Simulation summary

Calculations on Rb2VCl3F (Immm) (uniaxial ε_[001] = +2.4%, ε_⊥ = 0) with mBEEF (remark: not the ground state) yield a maximum site-projected spin moment of 2.702 Bohr magnetons. Calculations on KHS (P21/m) (+1.2% (001) biaxial strain) with BEEF-vdW yield a strain energy E_s of 0.517 meV per atom and an avg. in-plane stress (+ = tension) of 0.378 GPa. Calculations on Y2Ge2O7 (C2/m) (-1% biaxial strain in the (001) plane) with PBEsol+SOC yield a strain energy E_s of 1.533 meV per atom and an avg. in-plane stress (+ = tension) of -1.769 GPa. Calculations on MgHgZn2Se4 (I-42m) with PET-OMat-S+D3(BJ) (machine-learned potential) yield a Hill-averaged shear modulus G_H of 19.53 GPa, an E_Hill of 52.34 GPa, a C11 of 68.23 GPa, a C12 of 46.47 GPa, a C13 of 47.14 GPa and a C33 of 74.36 GPa. With optB88-vdW, we obtain for NaTlCdTe2 (C2/m) an atomic volume of 33.6 Å^3/atom. Calculations on Cs2SCl4Br2 (I4/mmm) with r2SCAN+D3(BJ)-ATM (remark: doubtful: it includes the strain energy of another functional's geometry) yield an E_f of -1.26 eV atom⁻¹. Calculations on Ta5Fe (P4/mmm) (+2.4% biaxial strain in the (100) plane) with PET-OMat-S (machine-learned potential) yield a strain energy E_s of 11.62 meV per atom and an avg. in-plane stress (+ = tension) of 4.430 GPa. With N12, we obtain for Rb3BrI2 (P-3m1) a bulk modulus K of 10 GPa.